Crystal  Symmetry  Functional  Heat of formation [eV per atom]
TiMnGa$_2$  P4/mmm  r2SCAN  -0.37
Y$_2$NiB$_{10}$  Pbam  r2SCAN  -0.58